r²SCAN run on Si (Fd-3m, no. 227), ordered alloy with N substituting for 1 of 16 Si atoms, charge-neutral Si15N cell with R3m symmetry, under [111] uniaxial tensile stress, remaining stresses zero (remark: run without spin, though a magnetic state lies lower at the highest stress; the cell distorts with no load, and only one orientation of that was followed) finished: smallest silicon–silicon separation at maximum stress between atoms that were neighbours at zero strain = 2.26 angstrom, max. Si-Si interatomic distance at max. stress (zero-strain neighbor list) = 2.78 angstrom, smallest silicon–nitrogen separation at maximum stress between atoms that were neighbours at zero strain = 1.85 angstrom, max. Si-N interatomic distance at max. stress (zero-strain neighbor list) = 1.85 angstrom